{"compound": "HfSi(201) surface", "space_group": "Pnma", "system": "outer planes as cut: Si/HfSi/Hf/Hf at depths of 0.0/0.6/1.2/1.4 Å, axes: 6.9 × 3.8 × 5.2 Å", "method": "r2SCAN+rVV10//rev-vdW-DF2", "remark": "not checked against measurements", "work function Φ [eV]": 4.50}
{"compound": "the reaction SiH2I2* → SiH2I* + I* on Si-terminated C54-TiSi2(111)", "method": "harmonic transition-state theory on RPBE//rev-vdW-DF2", "remark": "a pose with a barely broken bond is lower; it probably has a faster way to split; the reactant is unbound in this method, so this means little", "decadic logarithm of the forward rate coefficient in s⁻¹ at 200 °C": 10.2, "decadic logarithm of the forward rate coefficient in s⁻¹ at 300 °C": 10.6, "decadic logarithm of the forward rate coefficient in s⁻¹ at 400 °C": 10.9}
{"compound": "polar orthorhombic Hf0.5Zr0.5O2 containing Ge on 6.25% of cation sites and uncompensated V_O on 3.12% of O sites", "system": "stress-free, one Hf15Zr15Ge2O62 SQS, monodomain, 1 = long axis, 3 = polarization direction with fluorite as the nonpolar reference", "method": "HSE06 hybrid DFT", "remark": "not checked against measurements", "piezoelectric tensor element e31 [C/m2]": -1.95, "piezoelectric tensor element e32 [C/m2]": -1.61, "piezoelectric tensor element e15 [C/m2]": -0.40, "piezoelectric tensor element e24 [C/m2]": 0.50}
{"compound": "exchange reaction ScCl3(g) + Si2H6(g) → ScHCl2(g) + SiH3SiH2Cl(g)", "method": "PBE0-D3(BJ)//ωB97X-D3(BJ)", "remark": "not checked against measurements", "H(products) − H(reactants) at 298 K [kJ/mol]": 136.3}
{"compound": "aqueous cleavage of the Si-H bond of Si(SiH3)3-H (a cluster model of silicon) by OH⁻ with N(CH3)4⁺", "system": "extra explicit H2O: 3, etchant: 1 mol/L, preassociated, mechanism: associative", "method": "ωB97M-V/SMD//B3LYP-D4", "remark": "this method missed its lab check", "maximum Gibbs energy rise from the reactants or any minimum to a later transition state at 25 °C [kJ/mol]": 74.9, "log10 of the pseudo-first-order Eyring rate constant per bond in s⁻¹ at 25 °C and 1 mol/L preassociated etchant": -0.3}
{"compound": "amorphous Al2O3 film surface with an areal OH density of 7.2/nm²", "system": "Mo(CO)6 adsorbed on a full inhibitor layer of methanesulfonic acid (bound by MeSO3H + OH* → CH3SO3* + H2O; 3.6 per nm²), 1.11 nm² supercell", "method": "HSE06-D3(BJ)//r2SCAN+rVV10", "remark": "not checked against measurements; one patch of a glass that a learned potential made; the slab has a lower form", "adsorption energy for molecular (undissociated) adsorption, negative if favorable [eV]": -0.55}
{"compound": "dissociation of adsorbed Cp into cyclo[CCHCHCHCH]* and H* on the Al/Ni-terminated NiAl(110) surface", "method": "optB88-vdW//rev-vdW-DF2", "remark": "not checked against measurements", "ΔEr (each adsorbed species calculated separately) [eV]": 0.28}
{"compound": "Au", "space_group": "Fm-3m", "system": "free-standing (111) slab, 1.19 nm thick,, d = 5 ML, current parallel to [10-1], T = 300 K", "method": "PBEsol on rescaled r2SCAN geometries", "remark": "not checked against measurements", "conductance per unit width in the ballistic limit (Fermi energy shifted by -0.2 eV) [G₀/nm]": 14.1, "conductance per unit width in the ballistic limit (Fermi energy shifted by -0.1 eV) [G₀/nm]": 14.2, "conductance per unit width in the ballistic limit (Fermi energy shifted by +0.1 eV) [G₀/nm]": 14.5, "conductance per unit width in the ballistic limit (Fermi energy shifted by +0.2 eV) [G₀/nm]": 14.7}
{"compound": "O diffusion along the Σ11 (113)[1-10] symmetric tilt grain boundary in fcc Rh", "method": "RPBE", "remark": "the same calculation in r2SCAN missed its lab check", "Q ∥ [1-10] (incl. any defect formation) [eV]": 0.57, "Q ∥ [33-2] (incl. any defect formation) [eV]": 1.26, "activation energy in the easiest direction minus the bulk value [eV]": -0.77, "difference between grain-boundary and bulk activation energies plus segregation energy (lowest-barrier direction) [eV]": -1.32}
{"compound": "amorphous SiO2 film surface with an areal OH density of 4.1/nm²", "system": "bis(ethylcyclopentadienyl)ruthenium adsorbed on a full inhibitor layer of butyltrihydroxysilane (bound by Si(nBu)(OH)3 + H* → SiC4H11O2* + H2O; 2.8 per nm²), 1.45 nm² supercell", "method": "ωB97M-V//r2SCAN+rVV10", "remark": "not checked against measurements; one patch of a glass that a learned potential made; the slab has a lower form", "adsorption energy for molecular (undissociated) adsorption, negative if favorable [eV]": -1.04}
{"compound": "aqueous reaction with reactants Br2 and In(OH)2(NH2)(H2O) and products NH2Br and InBr(OH)2(H2O)", "system": "purely implicit solvation in pure water, undissociated molecules at 1 M", "method": "ωB97M-V/SMD//B3LYP-D4", "remark": "checked against only a few measurements", "change in Gibbs energy on reaction at 25 °C [kJ/mol]": -22.7, "ΔE_elec of reaction [kJ/mol]": -21.3}
{"compound": "wurtzite GaN alloyed with Y at 41.7% of the cation sites", "system": "zero stress, one Ga28Y20N48 special quasirandom structure (SQS)", "method": "DFT (PBEsol)", "remark": "not checked against measurements", "static dielectric constant perpendicular to c at fixed strain": 12.70, "ε33^S (static)": 16.04}
{"compound": "gas-phase electron-impact dissociative ionization CF3CH2 + e⁻ → CH2⁺ + CF3 + 2e⁻", "system": "parent molecule: 2,2,2-trifluoroethyl radical", "method": "ωB97M-V//ωB97X-D3(BJ)", "remark": "not checked against measurements", "reaction threshold energy from thermochemistry at 0 K [eV]": 14.92}
{"compound": "monoclinic Ga2O3", "system": "Ni on the Ga site, Ga site in a shell of 6 O, mean radius 2.00 Å, charge states 0 and -1 with net moments of 1 μB and 2 μB respectively", "method": "DD-r2SCAN", "remark": "the host also self-traps holes; such barriers missed their lab check, and real ones can be far lower", "Marcus hole-capture barrier, q = -1 [eV]": 0.15}
{"compound": "ZnInGaO4", "space_group": "R3m", "system": "As on the In site, atoms exchanged with reservoirs of the pure elements", "method": "r2SCAN with HSE06 band edges", "remark": "not checked against measurements", "formation energy (EF = Eg/2) [eV]": 1.16, "equilibrium charge state for a mid-gap Fermi level [e]": 2}
{"compound": "RuSi", "space_group": "Pm-3m", "system": "Si-rich by 0.2 at.%", "method": "PBEsol + transition-state theory with r2SCAN vibrations", "remark": "the same calculation in r2SCAN missed its lab check on diffusion in compounds; a lower path may exist", "local Arrhenius slope −kB ∂ln D/∂(1/T) at 300 °C for net-transport, non-tracer D of whole formula units [eV]": 4.10, "log10 D of whole formula units (D in cm²/s, net transport, not tracer) at 100 °C": -54.8, "log10 D of whole formula units (D in cm²/s, net transport, not tracer) at 300 °C": -35.6, "log10 D of whole formula units (D in cm²/s, net transport, not tracer) at 400 °C": -30.2}
{"compound": "clean ruthenium (0001) surface", "system": "reaction [C4H6O]H* + RuO4 → [C4H6O]ORuO2(OH)* at a full inhibitor layer of butanal (bound by butanal → C4H7O* + ½ H2; 3.8 per nm²), supercell area 1.57 nm², p_gas = 10 Pa", "method": "transition-state theory on r2SCAN+rVV10", "remark": "not checked against measurements; its electronic state is in doubt; with estimated vibrations", "decadic logarithm of the reverse reaction rate constant, k in s⁻¹, at 250 °C": -4.8, "log10 of the reactive sticking probability at 250 °C": 0.0}
{"compound": "the gas-phase dissociation In(vinyl)2 → In(vinyl) + C2H3", "method": "CCSD(T)//ωB97X-D3(BJ)", "remark": "not checked against measurements", "bond cleavage energy at 0 K [eV]": 1.35}
{"compound": "clean copper (111) surface", "system": "pentakis(dimethylamido)tantalum adsorbed on a full inhibitor layer of acetylacetone (enol) (bound by Hacac → C5H7O2* + ½ H2; 2.7 per nm²), supercell area 1.48 nm², p_gas = 10 Pa", "method": "transition-state theory on rev-vdW-DF2//r2SCAN+rVV10", "remark": "not checked against measurements; with estimated vibrations", "log10 θ_mol,eq (fractional, non-reactive) at 250 °C": -11.1}
{"compound": "chlorine-terminated m-HfO2(-111) with a Cl surface density of 9.2 nm⁻²", "system": "reaction Hf* + 4 Cl* + 3 HCOOH(g) → Hf vacancy + HfCl(HCOO)3(g) + 3 HCl(g) at a top Hf atom (originally bonded to 4 O and 3 Cl), 1.31 nm² surface cell", "method": "r2SCAN+rVV10", "remark": "this method missed its lab check on which materials etch; includes the strain of a crowded layer; may include a rearrangement of the surface", "total reaction energy per atom removed [eV]": 1.37}
{"compound": "gas-phase dissociative ionization e⁻ + Ru(allyl)Cl(CO)3 → Ru(allyl)(CO)3⁺ + Cl + 2 e⁻", "method": "B2GP-PLYP-D3(BJ)//ωB97X-D3(BJ)", "remark": "not checked against measurements", "reaction threshold energy from thermochemistry at 0 K [eV]": 10.32}
{"compound": "TiNI3* decomposition to TiI3* + N* on the mixed N–Ti termination of TiN(100)", "method": "rev-vdW-DF2", "length of the breaking Ti-N bond in the transition state [Å]": 3.38, "imaginary frequency of the transition state (magnitude, rigid slab) [cm^-1]": 140, "Q_ads^TS (Bader, net) [e]": -0.91, "ZPE correction to the forward barrier [eV]": -0.04}
{"compound": "aqueous [Ni(C2HO4)(H2O)5]⁺ ion", "system": "octahedral, triplet, ligand bound by 1 carboxyl O, protonated at carboxyl O; ligand, in any protonation state: oxalate", "method": "ωB97M-V/SMD//B3LYP-D4 with no outer waters", "Wiberg index of the nickel–carboxyl oxygen bond": 0.19, "lowest Ni–OH2 Wiberg bond index": 0.16, "max Wiberg BO for Ni–aqua bonds": 0.18}
{"compound": "wurtzite AlN", "space_group": "P63mc", "system": "W on Al's site, charge +1, 2 unpaired electrons, no free-carrier scattering, 1e20 defects/cm³", "method": "r2SCAN + T-matrix and Boltzmann transport", "remark": "this method missed its lab check on dopants that give free carriers; the defect's scattering is probably a little low; leaves out scattering by the defect's spin or reorientation", "mean phonon-defect scattering rate at 2 THz (force-constant perturbation only) [ns⁻¹]": 0.65, "mean phonon-defect scattering rate at 3 THz (force-constant perturbation only) [ns⁻¹]": 4.7, "mean phonon-defect scattering rate at 4 THz (force-constant perturbation only) [ns⁻¹]": 32, "mean phonon-defect scattering rate at 6 THz (force-constant perturbation only) [ns⁻¹]": 73, "mean phonon-defect scattering rate at 8 THz (force-constant perturbation only) [ns⁻¹]": 74, "mean phonon-defect scattering rate at 12 THz (force-constant perturbation only) [ns⁻¹]": 46}
{"compound": "clean tungsten (110) surface", "system": "reaction C2H3O2* → C2H3O* + O* at a full inhibitor layer of acetic acid (bound by AcOH → C2H3O2* + ½ H2; 7.4 per nm²), 1.48 nm² supercell", "method": "RPBE//r2SCAN+rVV10", "remark": "r2SCAN+rVV10 missed its lab check on layers' densities and losses", "activation barrier [eV]": 2.47}
{"compound": "one Sn atom on free-standing graphene with a trivacancy", "method": "HSE06+rVV10 on r2SCAN+rVV10 geometries", "remark": "the same calculation in r2SCAN+rVV10 missed its lab check", "E_ads at the most favorable site, referenced to the isolated atom, positive for binding [eV]": 4.75, "relative energy of the permeation transition state (reference: isolated atom) [eV]": -4.14, "energy change from an adatom on the pristine sheet to the most stable site [eV]": -4.30, "saddle-point energy for permeation through the sheet, relative to an adatom on the pristine sheet [eV]": -3.69}
{"compound": "gaseous Nb(O)H2", "system": "name: dihydridooxoniobium", "method": "ωB97M-V without VV10//ωB97X-D3(BJ)", "remark": "not checked against measurements", "static isotropic electronic polarizability α_iso [Å^3]": 7.95}
{"compound": "OH-covered a-Ta2O5 with 4.7 OH nm⁻²", "system": "reaction O-Hf(NEtMe)3* + H2O → O-Hf(NEtMe)2(OH)* + HNEtMe (co-reactant's ligand exchange; following O-H* + Hf(NEtMe)4 → O-Hf(NEtMe)3* + HNEtMe; the grafted Hf is bonded to one O and one OH of the surface), 1.27 nm² surface cell", "method": "transition-state theory on RPBE//r2SCAN+rVV10", "remark": "r2SCAN+rVV10 missed its lab check on barriers; a barrierless path may exist; a higher saddle may lie on the way; one patch of a glass that a learned potential made", "common logarithm of the rate constant in s⁻¹ for the adsorbed reactant to cross the barrier at 300 °C": 7.9, "common logarithm of the rate constant in s⁻¹ for the adsorbed reactant to cross the barrier at 400 °C": 8.5}
{"compound": "Ge", "system": "substitutional Y atom, global-minimum configuration found for each charge state", "method": "DD-r2SCAN", "trace of the relaxation volume tensor for q = +1, EF at the VBM [Å^3]": 14.7, "trace of the relaxation volume tensor for q = +1, EF at the CBM [Å^3]": 22.5, "dE_f/dε_∥ ((001) biaxial strain, tension positive, charge state +1, EF = E_VBM) [meV/%]": -88, "strain sensitivity of the defect formation energy under [110] uniaxial tensile stress, signed minimum over orientations (q = +1, Fermi level at VBM) [meV/%]": -109, "maximum strain derivative of the defect formation energy over orientations, uniaxial tension along [110], charge state +1, Fermi level at the VBM [meV/%]": 23}
{"compound": "gaseous LaEtCl2", "method": "PBE0-D3(BJ)", "R(La-C), central atom-ligand [Å]": 2.411, "R(La-Cl), central atom-ligand [Å]": 2.602, "intrinsic atomic orbital charge on the central La [e]": 1.15, "q_Bader(La), central atom [e]": 1.98}
{"compound": "cation-deficient wurtzite AlN with 2.08% of cation sites vacant to compensate Hf on 6.25% of cation sites", "system": "(0001) film, biaxial strain ε = -1%, one quasi-random cation arrangement in an Al44Hf3N48 cell", "method": "DFT (PBEsol)", "remark": "not checked against measurements", "a lattice parameter [Å]": 3.116, "unit-cell dimension along the c axis [Å]": 5.037}
{"compound": "an isolated pair of neutral Sb and Os atoms", "system": "lowest electronic state found, relative to the separate atoms", "method": "scalar-relativistic ωB97M-V", "remark": "not checked against measurements", "pair potential V(r) at r = 0.9 Å [eV]": 480.2, "pair potential V(r) at r = 1 Å [eV]": 304.7}